[DFT-r2SCAN] Ti3Cu4Sn4 in P-42m: magnetic moment = 0.00 μB/atom
[r²SCAN+U] CaV3O4 in Cmmm: magnetic moment = 0.00 μB/atom
[r²SCAN+rVV10] hexagonal YGaO3 in P63cm: magnetic moment = 0.00 μB/atom
[r²SCAN+rVV10] BeZn15 in P-6m2: magnetic moment = 0.00 μB/atom
[DFT-r2SCAN] Hf18C12Te5 in P-31m: magnetic moment = 0.00 μB/atom
[r²SCAN+rVV10] Cs10Si4Te2Se in Cm: magnetic moment = 0.00 μB/atom
[r²SCANh] PaTa8V7O40 in Cm: magnetic moment = 0.00 μB/atom
[DFT-r2SCAN] SrLaRu2O6 in Pmn21: magnetic moment = 0.30 μB/atom
[r²SCAN+rVV10] GeSi11C12 in P3m1: magnetic moment = 0.00 μB/atom
[r²SCAN+rVV10] Sr2CaGeI2 in C2/m: magnetic moment = 0.00 μB/atom
[DFT-r2SCAN] Fe5Co6Ga in Immm: magnetic moment = 2.07 μB/atom
[DFT-r2SCAN] CsPr5Ru9Ir3Si10Sb2 in Pmm2 (remark: 4f moments left out): magnetic moment = 0.00 μB/atom
[DFT-r2SCAN] PdTi8As4Te8 in R-3m: magnetic moment = 0.00 μB/atom
[DFT-r2SCAN] Tl2Ca4Te5 in P-3m1: magnetic moment = 0.00 μB/atom
[DFT-r2SCAN] Hf3Os2AgBi in I4/mmm: magnetic moment = 0.00 μB/atom
[DFT-r2SCAN] ZrAsP in C2/m: magnetic moment = 0.00 μB/atom
[DFT-r2SCAN] Mn2Be6Si in P-3m1: magnetic moment = 0.00 μB/atom
[DFT-r2SCAN] Fe7B2 in Cmmm: magnetic moment = 1.93 μB/atom
[DFT-r2SCAN] Na2PdSnSe4 in I4/mcm: magnetic moment = 0.00 μB/atom
[DFT-r2SCAN] Ba2Ru2Cu4P5 in I4mm: magnetic moment = 0.00 μB/atom
[DFT-r2SCAN] HfW2N4 in Pnnm: magnetic moment = 0.00 μB/atom
[r²SCANh] TlIn4Al6IrO18 in P-31m: magnetic moment = 0.00 μB/atom
[optB88-vdW] Ti6PdZn in Pm-3: magnetic moment = 0.00 μB/atom
[DFT-r2SCAN] MgPt(BO3)2 in R-3: magnetic moment = 0.00 μB/atom